Li2Pb3Cl8(111) in C2/m by r²SCAN -> surface energy 0.16 J/m²
KPb12MoS14 in P1, (101) surface by r²SCAN+rVV10 -> surface energy 0.48 J/m²
RhSn in P6/mmm, (20-21) surface by r²SCAN -> surface energy 1.32 J/m²
YNiP2(112) in I-4m2, no spin by r²SCAN -> surface energy 1.34 J/m²
ScVFe2(100) in Fm-3m by r²SCAN -> surface energy 1.97 J/m²
Ba2CdTi2O7(001) in P-421m by r²SCAN -> surface energy 0.75 J/m²
Li8Ca(100) in I4/mmm by r²SCAN -> surface energy 0.48 J/m²
Nb4Ge3(211) in I-43d by GGA-PBEsol -> surface energy 2.06 J/m²
Tl2WO6(100) in P2/c by r²SCAN -> surface energy 0.73 J/m²
In2SbS2 in P-3m1, (0001) surface by r²SCAN+rVV10 -> surface energy 0.13 J/m²
Na8Ca(100) in I4/mmm by r²SCAN -> surface energy 0.24 J/m²
BaCaH4(021) in P21/c by r²SCAN -> surface energy 0.47 J/m²
Th4Ru3(110) in I-43d by r²SCAN (remark: perhaps lowered by a distortion) -> surface energy 1.14 J/m²
Cu28SiO4(111) in P-43m by r²SCAN -> surface energy 1.39 J/m²
Na3RhAu2Sn3 in P-62m, (10-10) surface by r²SCAN -> surface energy 0.61 J/m²
Ca7Zn8PdO16(010) in Pmn21 by r²SCAN -> surface energy 1.26 J/m²
SiB5CP5(11-21) in P3m1 by r²SCAN+rVV10 (remark: may be polar) -> surface energy 2.54 J/m²
YPt2Sn(10-11) in P63/mmc by r²SCAN -> surface energy 1.41 J/m²
Mo2ReAl(210) in Fm-3m by r²SCAN -> surface energy 2.67 J/m²
AlTiTaO6 in P42nm, (100) surface by r²SCAN -> surface energy 1.22 J/m²
PdBi3(100) in Im-3 by r²SCAN -> surface energy 0.48 J/m²
Ni(BF4)F(110) in P-1 by r²SCAN+U+rVV10 -> surface energy 0.43 J/m²
Rh2Pd6ZnIn7(108) in P4/mmm by r²SCAN+rVV10 -> surface energy 1.26 J/m²
NaTaPd6(012) in Pmmn by r²SCAN -> surface energy 1.12 J/m²
BeV2O4 in P21/c, (100) surface by r²SCAN+U (remark: may be polar) -> surface energy 1.70 J/m²
Ca4MgNi(100) in F-43m, no spin by r²SCAN -> surface energy 0.65 J/m²
hafnium disulphide(0001) in P-3m1 by r²SCAN -> surface energy 0.03 J/m²
Tm3AlO6(10-11) in R-3 by r²SCAN -> surface energy 1.58 J/m²
ScFeOs2Al2(10-12) in P-3m1 by r²SCAN -> surface energy 2.09 J/m²
LaTiTaO6(11-22) in P-31m by r²SCAN -> surface energy 0.98 J/m²
MoNi3 in Pmmn, (100) surface, no spin by r²SCAN -> surface energy 2.50 J/m²
TlCu18In9Ga8O36(10-10) in P-3m1 by r²SCAN -> surface energy 0.69 J/m²